{"compound": "Fe3 Ga1 Li4 O8", "space_group": "P4̄m2", "method": "r2SCAN+U", "density ρ [g/cc]": 4.59, "energy relative to competing phases [meV per atom]": 17}
{"compound": "CrB-type NbB", "space_group": "Cmcm", "experiment": "density = 7.561 g/cm³ (X-ray density)", "method": "DFT-r2SCAN", "density ρ [g/cc]": 7.54, "energy relative to competing phases [meV per atom]": -49, "crystal binding energy relative to isolated atoms [eV/atom]": 7.16, "D(EF) [per eV per atom]": 0.23}
{"compound": "Cl2 Se1 Sr2", "space_group": "P3̄m1", "method": "DFT-r2SCAN", "density ρ [g/cc]": 3.64, "energy relative to competing phases [meV per atom]": 30, "crystal binding energy relative to isolated atoms [eV/atom]": 4.38}
{"compound": "monoclinic Y2O3", "space_group": "C2/m", "experiment": "density = 5.43 g/cm³ (monoclinic); Y2O3 (Ia-3): cohesive energy = 7.257 eV per atom (heats of formation)", "method": "DFT-r2SCAN", "density ρ [g/cc]": 5.45, "crystal binding energy relative to isolated atoms [eV/atom]": 7.19}
{"compound": "Ni3 P1", "space_group": "Pm3̄m", "experiment": "Ni3 P1 (Fe3P type, I-4): density = 7.7 g/cm³ (298 K)", "method": "DFT-r2SCAN", "density ρ [g/cc]": 8.25, "energy relative to competing phases [meV per atom]": 203, "crystal binding energy relative to isolated atoms [eV/atom]": 4.57, "D(EF) [per eV per atom]": 0.83}
{"compound": "BaInSb", "space_group": "P3m1", "method": "r2SCAN+rVV10", "density ρ [g/cc]": 5.79, "energy relative to competing phases [meV per atom]": 65, "crystal binding energy relative to isolated atoms [eV/atom]": 3.41}
{"compound": "Fe1 Mn1 O4 Si1", "space_group": "Pnma", "experiment": "density = 4.249 g/cm³ (olivine, 298 K, X-ray diffraction)", "method": "r2SCAN+U+rVV10", "density ρ [g/cc]": 4.31, "energy relative to competing phases [meV per atom]": 7}
{"compound": "V5Si3N", "space_group": "P63/mcm", "method": "DFT-r2SCAN", "density ρ [g/cc]": 5.52, "energy relative to competing phases [meV per atom]": 33, "crystal binding energy relative to isolated atoms [eV/atom]": 5.46, "D(EF) [per eV per atom]": 0.65}
{"compound": "B4 Mn2 V1", "space_group": "Immm", "method": "DFT-r2SCAN", "density ρ [g/cc]": 5.94, "energy relative to competing phases [meV per atom]": -13, "crystal binding energy relative to isolated atoms [eV/atom]": 5.76, "D(EF) [per eV per atom]": 0.25}
{"compound": "F8 K2 Zn3", "space_group": "C2/m", "method": "DFT-r2SCAN", "density ρ [g/cc]": 3.59, "energy relative to competing phases [meV per atom]": 47, "crystal binding energy relative to isolated atoms [eV/atom]": 3.74}
{"compound": "Ca1 Pb3 Se4", "space_group": "Cmmm", "method": "r2SCAN+rVV10", "density ρ [g/cc]": 7.17, "energy relative to competing phases [meV per atom]": 15, "crystal binding energy relative to isolated atoms [eV/atom]": 3.86}
{"compound": "Sn3Se3S", "space_group": "P21/m", "method": "DFT-r2SCAN", "density ρ [g/cc]": 5.44, "energy relative to competing phases [meV per atom]": 34, "crystal binding energy relative to isolated atoms [eV/atom]": 3.33}
{"compound": "Mg2 S1 Se2 Zn1", "space_group": "Cmc2₁", "method": "DFT-r2SCAN", "density ρ [g/cc]": 3.53, "energy relative to competing phases [meV per atom]": 30, "crystal binding energy relative to isolated atoms [eV/atom]": 3.45}
{"compound": "Mo5 Rh1 V6", "space_group": "Immm", "method": "DFT-r2SCAN", "density ρ [g/cc]": 8.70, "energy relative to competing phases [meV per atom]": -4, "crystal binding energy relative to isolated atoms [eV/atom]": 5.35, "D(EF) [per eV per atom]": 0.54}
{"compound": "La1 N4 Th3", "space_group": "Cmmm", "method": "r2SCAN+rVV10", "density ρ [g/cc]": 10.62, "energy relative to competing phases [meV per atom]": 6, "crystal binding energy relative to isolated atoms [eV/atom]": 7.09, "D(EF) [per eV per atom]": 0.37}
{"compound": "B2 Li2 Se5", "space_group": "C2/c", "method": "DFT-r2SCAN", "density ρ [g/cc]": 4.27, "energy relative to competing phases [meV per atom]": -8, "crystal binding energy relative to isolated atoms [eV/atom]": 3.74}